First-principles data

the aqueous-phase ligand substitution [Fe(H2O)6]²⁺ + C4H4O6²⁻ → [Fe(C4H4O6)(H2O)3] + 3 H2O (ligand, in any protonation state: L-tartrate) was studied in LC-ωPBE-D3(BJ)/SMD//B3LYP-D4 with no outer waters (remark: the same calculation in ωB97M-V/SMD missed its lab check; the method's mean absolute error on like measurements is 8.8 log units), where its log10 of the complex formation constant at 25 °C equals 11.0.